crystal; symmetry; functional; remark; result
rhombohedral Cu3Sn3S8 (copper tin sulfide); No. 166; r²SCAN+rVV10; -; "largest atomic magnetic moment 0.37 Bohr magnetons; μ0M 0.04 T; abs(P(EF)) 100 %; ferromagnetic stabilization energy relative to the lowest competing magnetic order 15 meV per magnetic atom"
Hf7Sn8VF48; I4/mmm; r²SCAN0; the magnetic order is undecided; "largest atomic magnetic moment 0.77 Bohr magnetons; μ0M 0.01 T"